{"formula": "cubic CsTlI3", "sg": "Pm-3m", "xc": "SevenNet-0 (machine-learned potential)", "bulk modulus K [GPa]": 11}
{"formula": "cubic MoSTe", "sg": "F-43m", "case": "on the lattice of SnSTe", "xc": "PBE+SOC", "calculated band-gap energy [eV]": 0.0}